Calculated properties

| crystal | space group | functional | Debye temperature from elastic constants [K] |
|---|---|---|---|
| Rb2CaMgBi2 | P-4m2 | HSE | 148.3 |
| silver gold sulfide AgAuS | C2/c, #15 | PET-OMat-S+D3(BJ) (machine-learned potential) | 132.6 |